1. S4ScY4 (I4/m), In replacing Sc (InSc), 1 in 4: PBEsol electronic DOS in a window of about ±0.4 eV centered on the Fermi energy 0.518 states/eV per atom
2. NbNi3 (0001) surface (P6_3/mmc), 4.3 Å film: HSE03 (remark: doubtful: it includes the strain energy of another functional's geometry) surface energy 2.12 J/m^2
3. As3Cd4Na (R-3m), Ga replacing Cd (GaCd) (4-fold site), 1 in 16: PET-OMAD-S (machine-learned potential) substitutional energy 0.02 eV
4. MoRhTi3W (I4/mmm): PBEsol volume per atom 15.0 Å³ per atom
5. K2FeO6I (Fm-3m): PBEsol+SOC (remark: not the ground state) largest local spin magnetic moment μ_spin 3.893 μB, maximum on-site orbital magnetic moment (absolute value) 0.024 μB
6. La2Zr2O7 (Fd-3m), Lu substituting for La, 1 in 8: r2SCAN substitutional energy 0.39 eV
7. HfN2Zn (I-42d): r2SCAN length of lattice vector a 4.701 Å, length of lattice vector c 9.727 Å
8. CoNi2Si6 (1 0 0) surface (C2/m), 7.6 Å film: PBEsol surface energy 1.62 J/m^2
9. Al3As2InP2 (Amm2): HSE06 volume per atom 22.9 Å³ per atom
10. In2MnTeO8 (Cmmm): r2SCAN+rVV10 calculated band-gap energy 1.03 eV
11. CuHfNi2 (1 0 0) surface (I4/mmm), 7.5 Å film: LDA (remark: doubtful: it includes the strain energy of another functional's geometry) surface energy 2.53 J/m^2
12. Mo13Nb3 (Amm2), Mn replacing Mo (MnMo) (site 6 of 7), 1 in 26: r2SCAN substitutional energy 0.99 eV
13. AgCo3 (Pmmn): HSE06 volume per atom 13.8 Å³ per atom
14. Au5Ga2Zn2, slab model of the (001) surface, about 10 Å thick (on the ordered crystal's own axes), with Cu for the outermost Au: BEEF-vdW electron work function 4.38 eV
15. Sn3Ge4C (P3m1), (11-20) surface, 4.0 Å film: WC electron work function 4.35 eV
16. Al7As5P2 (Cm), neutral As vacancy defect (VAs) (site 4 of 5), 42-atom cell: PBEsol total spin magnetic moment of the cell 1 μB, largest local spin magnetic moment μ_spin 0.073 μB
17. Hf4MgZn5 (1 1 0) surface (P4/mmm), 4.6 Å film: PET-MAD-S 1.6 (machine-learned potential) surface energy 1.71 J/m^2
18. Ba2Bi2Mg (1 1 0) surface (Cmc2_1), 9.6 Å film: LDA calculated minimum direct energy gap 0.683 eV
19. Bi2CaZn2 (10-11) surface (P-3m1), 10.4 Å film: vdW-DF3-opt2 (remark: doubtful: it includes the strain energy of another functional's geometry) surface energy 0.36 J/m^2
20. Au5Ag4Ge (P4/mmm), (101) surface, 11.4 Å film: r2SCAN+rVV10 electronic DOS in a window of about ±0.2 eV centered on the Fermi energy 0.316 states/eV per atom
21. O6PbSc2Zr (R3), Hf replacing Sc (HfSc) (site 2 of 2), 1 in 8: HSE06 (remark: doubtful: the moment doesn't fit the electron count, so bands are partly filled on this k-mesh) calculated largest gap near EF 3.957 eV, calculated E_gap (HOMO-LUMO) 0.000 eV, total spin magnetic moment of the cell 0.750 μB, largest local spin magnetic moment μ_spin 0.078 μB
22. CaIrO4 (0 1 0) surface (P2_1/c), 5.1 Å film: PBEsol largest local spin magnetic moment μ_spin 0.347 μB
23. Co2Mn3 (0 0 1) surface (C2/c), 8.7 Å film: PBEsol (remark: doubtful) electron work function 4.47 eV
24. Au2Co3Ta2 (R-3m): MACE-MPA-0 (machine-learned potential) formation energy from the elements -0.09 eV atom⁻¹